First-principles data

We ran G0W0@r2SCAN on Nb3Rh (space group Pm-3n, cubic) and found that its G0W0 electron lifetime at 2 eV is 5.2 fs, its electron λ_inel (2 eV, G₀W₀) is 2.0 nm, its electron λ_inel (5 eV, G₀W₀) is 0.6 nm, its quasihole lifetime at 2 eV from one-shot GW is 5.3 fs and its hole IMFP at 2 eV (G0W0) is 1.35 nm.
We ran anisotropic Eliashberg theory in r2SCAN on DyHfB4 (space group P6/mmm, hexagonal) and found that its anisotropic Eliashberg Tc (r2SCAN) is 0.0 K.
We ran r2SCAN on the (101) surface plane of K4SnO4 (space group P-1, triclinic) and found that its ionization potential is 3.54 eV.
We ran PBEsol on chalcopyrite MgSnAs2 (temperature: 300) and found that its c-axis lattice thermal conductivity at 300 K (BTE, PBEsol) is 9.29 W/(m·K).
When Na2Se2O7 (space group P-1, triclinic) (temperature: 300) is calculated with HSE06, the largest eigenvalue of the κl tensor at 300 K (HSE06 + BTE) is 1.04 W/(m·K), the orientation-averaged phonon thermal conductivity at 300 K excluding phonon-isotope scattering (BTE with the HSE06 hybrid functional) is 0.85 W/(m·K), the HSE06-BTE ratio of four-phonon to total scattering for heat-conducting modes at T = 300 K is 29.4 %, the Λ50 at 300 K (phonon BTE, HSE06) is 5.5 nm, the 300 K lattice thermal conductivity (LTC) along a from the Peierls–Boltzmann equation using HSE06 is 0.66 W/(m·K) and the lattice thermal conductivity along the b axis at 300 K from the Boltzmann transport equation with HSE06 is 0.99 W/(m·K).
We ran r2SCAN+rVV10 on SrBi2 (space group P21/m, monoclinic) and found that its majority-minus-minority spin polarisation of the current is 0.00 %, its square root of the Fermi-surface average of v_F² is 5.05 10⁵ m/s, its smallest principal value of the plasma frequency tensor is 1.27 eV, its resistivity scaling figure of merit ρ0 × λ is 59.2 10⁻¹⁶ Ω m², its best-axis resistivity scaling figure of merit ρ0 × λ is 40.9 10⁻¹⁶ Ω m² and its worst-axis ρλ product is 137.0 10⁻¹⁶ Ω m².
We ran r2SCAN with the gap of HSE06, with independent particles on Ho6IrO12 (space group R-3, rhombohedral) and found that its film extinction coefficient at 193 nm is 0.43 and its thin-film refractive index (n) at λ = 193 nm is 2.51.
When chalcopyrite NaPN2 (space group I-42d, tetragonal) is calculated with r2SCANh, the magnetic moment is 0.00 Bohr magnetons per atom.
We ran r2SCAN on Nd5Mg (space group R32, rhombohedral) and found that its plasma energy ħω_p (r2SCAN) is 2.15 eV, its electrical resistivity of a square nanowire 8 nm wide at 300 K (r2SCAN) is 166.7 μΩ-cm, its phonon-limited resistivity at 77 K from the Ziman formula (r2SCAN) is 42.74 μΩ-cm, its electron transport lifetime τtr at 300 K (Drude model, r2SCAN) is 5.6 fs, its temperature coefficient of the phonon-limited resistivity at 300 K in r2SCAN is 0.340 % per K and its maximum-to-minimum directional resistivity ratio from the r²SCAN functional is 1.52.
We ran r2SCAN on orthorhombic perovskite ScVO3 and found that its atomic volume is 10.2 Å³ per atom.
We ran Meep, on r2SCAN on Pd7Se4 (space group P21212, orthorhombic) and found that its extinction ratio of the wire grid at 365 nm is 21.8 dB and its WGP transmittance at 365 nm is 65 %.
We ran r2SCAN+U on usovite-type Ba2CaCoV2F14 and found that its calculated density is 4.51 g cm⁻³ and its decomposition energy (negative if stable) is 0 meV atom⁻¹.
When SrPd4As2 (space group Cmmm, orthorhombic) is calculated with r2SCAN, the atomic volume is 18.6 Å³ per atom.
When Sc3SeS2 (space group P63/mmc, hexagonal) (spin-orbit: if heavy) is calculated with phonons alone in r2SCAN, at 300 K, the electron-phonon resistivity ρe-ph at T = 300 K is 56.31 μΩ-cm and the r2SCAN electron mean free path at 300 K, including any spin-orbit correction is 2.7 nm.
When Zn3In2O6 (space group P1, triclinic) is calculated with HSE06, the calculated minimum direct energy gap is 2.46 eV, the calculated Eg (with SOC) is 2.44 eV, the calculated density is 6.23 g cm⁻³ and the decomposition energy (negative if stable) is 37 meV atom⁻¹. In experiments on Zn3In2O6 (lamellar, wurtzite-type ZnO slabs interspersed with InO3 lamella, R-3m), the band gap is 2.6 eV.
We ran r2SCAN on PrPd2Au4 (space group I4/mmm, tetragonal) and found that its bulk modulus B0 is 135 GPa.
We ran Boltzmann equation in r2SCAN on LuYO2(O2) (space group Cm, monoclinic) and found that its fractional contribution of intermode tunnelling to κph at T = 300 K from the phonon Boltzmann equation in r2SCAN is 1.01 %, its r2SCAN Boltzmann-transport lattice thermal conductivity anisotropy (highest/lowest direction) at 300 K is 1.43, its lattice thermal conductivity along the least conductive direction at 300 K (r2SCAN) is 12.5 W/(m·K), its mean ratio of phonon line width to phonon frequency at 300 K (DFT-BTE, r2SCAN) is 1.21 % and its Tr(κL)/3 at 300 K from DFT (r2SCAN) and the Boltzmann transport equation is 15.72 W/(m·K).
We ran TASK on CuCd2BS4 (space group I-4, tetragonal) and found that its calculated energy difference ΔEg between the smallest direct and fundamental band gaps in TASK is 0.00 eV.
We ran r2SCAN on the (10-1) surface plane of Ti9SnO20 (space group C2/m, monoclinic) and found that its surface energy per unit area is 0.90 J/m^2.
When Bi2O2(BO3) (space group Cmc21, orthorhombic) is calculated with G0W0@r2SCAN, the reduction in band dispersion at EF by G₀W₀ corrections to r²SCAN is -2 %, the G0W0 occupied bandwidth (r2SCAN starting point) is 7.21 eV and the quasiparticle renormalization factor Z at EF from G₀W₀ on top of r²SCAN is 0.569.
When CsSrHg4 (space group P6/mmm, hexagonal) is calculated with PBEsol with the coupling to phonons, the Sommerfeld constant γ is 14.53 mJ/(mol K²).
We ran r2SCAN+rVV10 on chalcopyrite CuInS2 (space group I-42d, tetragonal) and found that its calculated electronic band gap is 0.36 eV. Experiment gives CuInS2 (I-42d) a band gap of 1.53 eV (chalcopyrite, 300 K).
We ran HSE06 on ZnGaON (space group Pca21) and found that its calculated electronic band gap is 2.65 eV.
When Sr4GeN4 (space group P-1, triclinic) (no spin) is calculated with r2SCAN+rVV10, the calculated density is 4.97 g cm⁻³ and the atomization energy per atom is 4.28 eV atom⁻¹.